With DFT (PBE), we obtain for a nanosheet of AgP2VSe6 (C2) (1L) an ionization potential of 4.94 eV.